Q: What does DD-r²SCAN + one-dimensional multiphonon theory with HSE06 coupling give for Be on C's site next to a vacancy of C in C (Fd-3m) (net spin 2 μB at charge -2 and 1 μB at charge -3) (remark: an unsure charge correction; from an extrapolated curve; the repulsion is overstated; such values missed their lab check badly, and real capture can be far faster)?
A: The electron trapping cross-section at 300 K, direct multiphonon mechanism, trap charge -2 before capture is 1.1e-22 cm².

Q: What does r²SCAN ΔSCF give for an In atom (neighbours O at 2.10, 2.11, 2.16, 2.20, 2.40 and 2.48 Å; nearest metal Ga at 2.86 Å) in amorphous In-Ga-Zn oxide (In:Ga:Zn = 1:1:4) (defect-free, quenched sample 6) (remark: not checked against measurements; a learned potential made the glass)?
A: The core-electron binding energy shift ΔCEBE of In 3d from the In mean in the defect-free film is -0.20 eV.

Task: estimate the r²SCAN on HSE06 geometries result for the C-Ti pair (CO–TiHf) in polar orthorhombic hafnium(IV) oxide (Pca2_1, no. 29) (charge -1, spin 1/2, on the O site with 3 Hf at a mean 2.10 Å, about C1 symmetry, nucleus: C with 1 Ti at 1.89 Å and 2 Hf at 2.24 to 2.25 Å, part of the defect and with the most spin) (remark: this charge is never the stable one; the electron may be partly the host's own; in a test radical the isotropic part was over 25% off the all-electron value).
Answer: A_iso(¹³C) 86.6 MHz and axial component b of the carbon-13 hyperfine tensor (A∥ = a + 2b) 54.1 MHz

Q: What does BEEF-vdW on rev-vdW-DF2 geometries give for an ordered monolayer of the phosphonic acid C11H26NO3P (R-PO(OH)2 → RPO3H* + H*, R = 11-aminoundecyl, H* on a surface anion) on pristine anatase TiO2(101) (remark: not checked against measurements; a small difference, which magnifies errors)?
A: The differential reaction energy per molecule from 2.58 to 3.45 molecules/nm² (negative = favorable) is -2.4 eV.